Calculated properties

Task: estimate the DFT-HSE06 result for tetragonal Cs<sub>2</sub>AuMnBr<sub>6</sub> (I4/mmm).
Answer: magnetic moment 0.40 μB/atom

Q: What does DFT-r2SCAN give for a (11-20)-oriented hexagonal TaFeB<sub>4</sub> surface (P6/mmm) (7.7 Å film)?
A: The magnetic moment is 0.32 μB/atom.

Q: What does DFT-PBEsol give for tetragonal Fe<sub>6</sub>Co (I4/mmm)?
A: The magnetic moment is 2.21 μB/atom.

Q: What does rVV10 give for monoclinic PtV<sub>2</sub>Se<sub>6</sub> (C2/m)?
A: The magnetic moment is 0.24 μB/atom.

Task: estimate the DFT-r2SCAN result for the (010) surface of Sr2FeTaO6 (P21/c) (8.4 Å film) (remark: not the ground state).
Answer: magnetic moment 0.50 μB/atom

Task: estimate the DFT-PBEsol result for the (10-10) surface of Ta2Fe3Co (P63/mmc) (12.2 Å film).
Answer: magnetic moment 0.63 μB/atom

Task: estimate the DFT-PBEsol result for Sc3Zr3MnSb2 (P-62m) (remark: doubtful: it relaxed to a cell whose proportions differ from the given one's by over 8%).
Answer: magnetic moment 0.11 μB/atom

Task: estimate the r2SCAN+D3(BJ)-ATM result for a (010)-oriented monoclinic Mg<sub>5</sub>VO<sub>6</sub> surface (C2/m) (13.4 Å film) (remark: doubtful: the run may have ended in a false, metastable or unconverged electronic or spin state).
Answer: magnetic moment 0.20 μB/atom

Q: What does BEEF-vdW give for a (100)-oriented orthorhombic LaFeSi<sub>2</sub> surface (Cmcm) (10.3 Å film)?
A: The magnetic moment is 0.46 μB/atom.

Task: estimate the r2SCAN+rVV10 result for a (100)-oriented double perovskite Sr<sub>2</sub>CoOsO<sub>6</sub> surface (I4/m) (5.5 Å film).
Answer: magnetic moment 0.50 μB/atom

Q: What does DFT-PBEsol give for a (110)-oriented tetragonal Ti<sub>5</sub>RuFe<sub>4</sub> surface (P4/mmm) (6.3 Å film)?
A: The magnetic moment is 0.16 μB/atom.

Task: estimate the DFT-HSE06 result for a (010)-oriented orthorhombic Na<sub>2</sub>AuCoO<sub>4</sub> surface (Amm2) (5.4 Å film) (remark: not the ground state).
Answer: magnetic moment 0.25 μB/atom